DFT results

According to HSE06, Nb3TaN4O4 (space group C2, No. 5) (remark: doubtful: it includes the strain energy of another functional's geometry) has a ΔE_mix vs. I41md TaNO and I41md NbNO of -0.018 meV/atom.